Simulation summary

| Compound | Symmetry | Theory | Remark | Energy of formation [eV per atom] |
|---|---|---|---|---|
| Au4Ag5Sn3 | P3m1 | PBE | doubtful: it includes the strain energy of another functional's geometry | 0.00 |